Crystal; Symmetry; Method; Volume [Å³/atom]
Ba3Mn2IrO9; R-3m; r2SCAN+U; 13.4
Rb3WF8; Cmc21; r2SCAN+U; 17.3
Ca2Pd6As3; P-62m; r2SCAN; 18.5
Rb2CePd3S6; Fmmm; r2SCAN+rVV10; 24.7